Simulation summary

We ran DFT-PBEsol on perovskite-type CaTiO₃ in which carbon replaces 1 of the titanium atoms in 8 formula units (zero stress, P1, pseudocubic a ≤ b ≤ c) (remark: not checked against measurements; the cell is polar, so this may be a frozen ferroelectric's response; includes local shifts around the defects) and found that its polarization P from ionic displacements and formal charges is 27.0 μC cm⁻².

When a shorted capacitor of tetragonal (P4mm) PbZr0.5Ti0.5O3 (001) between Pd(001) electrodes (17 cation planes thick, ending in PbO, ordered alloy, fcc Pd strained to fit the film, single domain) is calculated with r²SCAN+rVV10 (remark: not checked against measurements; an interface reacted), the out-of-plane polarization of the mid-film structure, evaluated at zero field is 86.7 μC cm⁻², the electric displacement field at the center of the film is 87.1 μC cm⁻² and the mid-film ε_⊥ (vs. bulk clamped to the film's in-plane lattice) is 0.4 %.

When a C atom (bonded to 3 H and N; one of 10 alike) of intact adsorbed Ta(NMe2)5 on bare GaAs (110) substrate (surface coverage 0.74 nm⁻²) is calculated with PBEsol ΔSCF on r²SCAN+rVV10 geometries (remark: its lab check passed, but had no case like this), the binding energy E_b of the carbon 1s level with respect to the vacuum level of the surface without adsorbates (calibrated to one measured line) is 290.33 eV.

We ran r²SCAN-D4//ωB97X-D3(BJ) on the gas-phase protolysis MoCp2Cl2 + N2H4 → Mo(NH2NH)CpCl2 + CpH (remark: the same calculation in ωB97M-V missed its lab check on transition metals' reaction enthalpies) and found that its enthalpy change of the reaction at 298 K is 2.1 kJ mol⁻¹.

When thermal ALD of Ir on Ir(100) from Ir(EtCp)(chd), then O3, then H2 (doses: 10 Pa for 2 s then 100 Pa for 10 s then 100 Pa for 10 s, with 5 s purges, chd: 1,3-cyclohexadiene) is calculated with a mean-field microkinetic model on optB88-vdW//rev-vdW-DF2 (worse than guessing on published processes) (remark: this model missed its lab check; the model has no sink for the precursor's carbon, so any that stays limits growth; etching; that may be false, as this functional puts deposition too far uphill; the outcome rests on a by-product's vapour pressure, which is very unsure; etching may be this functional's error), the net growth per cycle (GPC) of Ir at 400 °C is -0.60 atoms/nm².

When a Ge vacancy near the interface of HfO₂/SiO₂ on Si₀.₇₅Ge₀.₂₅(001) strained in-plane to Si (1.7 Å into the Si0.75Ge0.25 from interface 4, the lower (001) face of Si0.75Ge0.25 against SiO2, at a site bonded to 4 Si, Fermi level at the VBM of Si0.75Ge0.25, against Ge) is calculated with HISS (remark: one site in one model; includes a wider rearrangement of the stack; the defect moves or rebonds away from this site; not checked against measurements), the formation energy (q = 0) is 1.32 eV and the formation energy (q = -1) is 2.88 eV.

We ran r²SCAN+rVV10 on the reaction B-O + H2 → B-H + H-O of one molecule with one B-O bond in B-doped silica glass with B/Si = 4/15 (simulated as Si₃₀B₈O₇₂) (one scissile bond (1.37 Å, chosen for a low TS), attacked B center bound to 3 O, leaving-group O to 1 B and 1 Si at 124° to the scissile bond) (remark: barely checked against measurements; the glass is a bond-switching model; probably about 0.2 eV too low, to judge by coupled cluster on molecules) and found that its TS energy (relative to the isolated molecule and bare glass) is 1.79 eV and its activation energy relative to the molecule's lowest-energy state next to the bond is 1.86 eV.

We ran DFT-r2SCAN on a Ga atom (bonded to 5 O; to 4 O without the defect; 3.45 Å from the defect) at interstitial H (charge -1; as H on metal; nearest metals Ga at 1.6 Å, In at 2.1 Å, In at 2.6 Å, In at 3.2 Å and In at 3.5 Å) in amorphous In-Ga mixed oxide with a molar In-to-Ga ratio of 2:1 (remark: such values missed their lab check; a learned potential made the glass; usually not the lowest form at this charge) and found that its ⁷¹Ga QCC (C_Q) is -8.7 MHz and its quadrupolar asymmetry parameter η_Q is 0.86.

We ran r²SCAN molecular dynamics on a recoiling Al atom in AlAs (F-43m) (bonded to 4 As, 144-atom cell at 0 K, kicked along [-1 1 0.2], 43° from pointing at a bonded neighbour, on a line that passes 0.6 Å from the Al atom 4.0 Å ahead, one trajectory after a recoil of 10.9 eV) and found that its recoil atom displacement after 36.42 fs is 2.43 angstrom, its recoil atom displacement after 55.71 fs is 3.23 angstrom, its recoil atom displacement after 81.09 fs is 3.82 angstrom, its recoil atom displacement after 120.01 fs is 4.51 angstrom, its recoil atom displacement after 183.22 fs is 4.89 angstrom and its recoil atom displacement after 270.87 fs is 5.08 angstrom.

When the reaction MoO2(acac)2(g) + 3/4 Al(CH3)3(g) → Mo(s) + 3/4 Al(acac)(CH3)2(g) + 1/2 CH2CCHCCH(g) + 9/2 HCHO(g) (acac: acetylacetonate) is calculated with ωB97M-V with measured sublimation enthalpies (remark: this method missed its lab check), the ΔH_r at 298 K is 4.87 eV.

We ran LAK on r²SCAN geometries on an O atom (bonded to 4 In; 3.29 Å from the defect) at interstitial H (charge -1; as H on metal; nearest metals In at 1.9 Å, In at 2.0 Å, In at 2.9 Å, Zn at 3.1 Å and Zn at 3.4 Å) in amorphous In-Zn oxide (In:Zn = 5:1) (remark: such values missed their lab check; a learned potential made the glass; usually not the lowest form at this charge) and found that its NQCC C_Q for ¹⁷O is 2.50 MHz.

We ran r²SCAN on r²SCAN+rVV10 geometries on a C atom (in C7H11NZr; bonded to H, 2 C and Zr; one of 5 alike) of the adsorbed product of the step O-H* + O-Zr(C5H5)(NMe2)2* → (O)2Zr(C5H5)(NMe2)* + HNMe2 (earlier: ZrCp(NMe2)3 binds at O-H and loses NMe2 as HNMe2) on hydroxylated hexagonal La₂O₃(0001) with a surface OH concentration of 10.0 × 10¹⁴ cm⁻² (surface coverage 0.83 nm⁻²) (remark: one of several forms of this termination; the surface is metastable, as it has a lower form; the product may have lower forms; a little less sure, as it converged slowly) and found that its Bader charge on C in the core-hole state, including the charge of the hole is -1.28 e and its screening electrons gained by the adsorbate with the core hole (Bader count, which overstates charge transfer) is 0.20.

We ran DFT-r2SCAN on C on O's site next to Y on Hf's site in HfZrO4 (Pc) (polar orthorhombic phase, Hf and Zr in alternate (001) planes, charge -1, at a 4-fold site of O, C1 symmetry, local vibrational mode: the only one, an asymmetric Zr-C-Hf stretch) (remark: its lab check passed, but had no case like this) and found that its harmonic isotope shift ν(¹³C) − ν(¹²C) for substitution of the defect C atom is -26.8 cm⁻¹.

We ran rev-vdW-DF2 on the atomic Si adsorbate on the RuAl (110) facet terminated by both Al and Ru (Si at 1.3 at./nm², strongest binding site) (remark: this method missed its lab check on pure metals) and found that its adsorption energy of Si relative to elemental solid Si, negative if exothermic is -1.11 eV.

We ran ωB97M-V//ωB97X-D3(BJ) on the gas-phase dissociative ionization e⁻ + Cu(acac)(thf) → Cu(acac)⁺ + THF + 2 e⁻ (acac: acetylacetonato, thf: tetrahydrofuran) (remark: not checked against measurements; the double hybrid and the other functionals disagree) and found that its 0 K thermochemical threshold energy is 8.61 eV.

We ran DFT-r2SCAN on diffusion of interstitial S in cubic RhAl (rhodium aluminide) (Pm-3m, #221) (highest-energy TS for 3D migration, S coordination: 4 Al + 2 Rh) and found that its QTAIM atomic charge q(S) is -1.46 e and its S Bader volume is 15.9 Å3.

When a Ga atom (with a share of the trapped electrons; neighbours O at 1.87, 1.90 and 1.99 Å; nearest metal Ga at 2.46 Å; 4.18 Å from the defect) at interstitial H (charge -1; as a hydroxyl; nearest metals Zn at 2.4 Å, Zn at 2.5 Å, Ga at 2.6 Å, Ga at 2.8 Å and Zn at 3.0 Å) in amorphous Ga-Zn mixed oxide with a molar Ga-to-Zn ratio of 1:1 is calculated with HSE06 ΔSCF on r²SCAN geometries (remark: not checked against measurements; a learned potential made the glass; metals trap two of the electrons; includes a lasting rearrangement of the glass; without the cell's charged background, about 0.2 eV higher per unit of positive charge), the Ga 2p binding energy relative to the average for gallium in the defect-free film is -0.63 eV.

We ran r²SCAN+rVV10 on the removal of one surface atom as SrF2(g) on tetragonal SrTiO₃(001) with SrO termination, initially bare, after exchange of 2.5 O/nm², each for 2 F (1.21 nm² slab cell) (remark: not checked against measurements; an upper bound) and found that its energy required for removal at the least strongly held site found, any ligands being taken from the surface is 4.15 eV.

We ran BEEF-vdW on rescaled rev-vdW-DF2 geometries on boron outdiffusion at the niobium (110) surface (B coverage 1.6 nm⁻², lowest-energy subsurface site (depth ≤ 2.15 Å) → lowest-energy adsorption site) (remark: not checked against measurements) and found that its overall activation barrier E_a (not ZPE-corrected) is 0.96 eV.

We ran LC-ωPBE-D3(BJ)/SMD//B3LYP-D4 on the reaction in which HF₂⁻ cleaves the B–O bond of the borosilicate glass model fragment B(OH)₂-OSi(OH)₃ in an aqueous medium (explicit solvation by 4 further H2O, 1 mol dm⁻³ etchant, by an associative mechanism) (remark: this method missed its lab check) and found that its ΔG of the reactant complex vs. separated reactants (25 °C) is 6.4 kJ mol⁻¹, its Gibbs energy of activation for TS1 measured from the separated reactants (B-F formation and H transfer, 25 °C) is 40.9 kJ mol⁻¹, its G_rel of the intermediate (adduct, 25 °C, separated reactants as reference) is 3.3 kJ mol⁻¹, its ΔG(TS2, B–O cleavage + H transfer) vs. separated reactants at 25 °C is 38.3 kJ mol⁻¹ and its ΔG_PC relative to isolated reactants (T = 25 °C) is 18.9 kJ mol⁻¹.

When the aqueous conversion of [Y(NH2O)(H2O)6]²⁺ (distorted dodecahedral, singlet, ligand bound by 1 O on N and 1 amine N) to [Y(NH2OH)(OH)(H2O)6]²⁺ (dodecahedral, singlet, ligand bound by 1 O on N, protonated at amine N) (balanced by liquid water; ligand, in any protonation state: hydroxylamine) is calculated with LC-ωPBE-D3(BJ)/SMD//B3LYP-D4 with no outer waters (remark: not checked against measurements), the ΔG° at 25 °C is 10.5 kJ mol⁻¹.

When gaseous Mg(EtCp)F (name: (ethylcyclopentadienyl)fluoromagnesium) is calculated with ωB97M-V without VV10//ωB97X-D3(BJ) (remark: not checked against measurements), the mean static electronic polarizability ⟨α⟩ is 14.2 Å3.

When loss of CH₃ from adsorbed Si(CH₃)₃(N(C(CH₃)(NCH₃))(CH₃)), giving adsorbed Si(CH₃)₂(N(C(CH₃)(NCH₃))(CH₃)) and adsorbed CH₃ on Ni(111) is calculated with harmonic transition-state theory on RPBE//rev-vdW-DF2 (remark: the reactant is unbound in this method, so this means little), the base-10 logarithm of the forward reaction rate constant in s⁻¹ at 200 °C is 1.3, the base-10 logarithm of the forward reaction rate constant in s⁻¹ at 300 °C is 3.2 and the base-10 logarithm of the forward reaction rate constant in s⁻¹ at 400 °C is 4.6.

When diffusion of the pair of substitutional Ru and a vacancy on Cu sites along the (211) twin boundary in θ-CuAl2 is calculated with DFT-r2SCAN (remark: not checked against measurements), the energy of the defect at the boundary minus that of the same defect in bulk CuAl₂ is -0.73 eV.